DFT results

With r2SCAN+U, we obtain for Hg₃FeF₆ (space group R-3) a net magnetic moment of 0.00 μB/atom.

With r2SCAN meta-GGA, we obtain for SrPa2O6 (space group I4/mmm) a net magnetic moment of 0.00 μB/atom.

Calculations on NaBrF₄ (space group I4/mcm) with DFT (PBE) yield a net magnetic moment of 0.00 μB/atom.

With DFT (PBE), we obtain for YCl₃ (space group C2/m) a net magnetic moment of 0.00 μB/atom.

Calculations on CuNi₃MnO₅ (space group Cm) with r2SCAN+U yield a net magnetic moment of 0.60 μB/atom.

Calculations on Y₂Ni₂In (space group P4/mbm) with r2SCAN meta-GGA yield a net magnetic moment of 0.00 μB/atom.

With HSE06 hybrid DFT, we obtain for orthorhombic SrHfO₃ (space group Pnma) a net magnetic moment of 0.00 μB/atom.

With r2SCAN meta-GGA, we obtain for Lu₃AgAu₂In₃ (space group P-62m) a net magnetic moment of 0.00 μB/atom.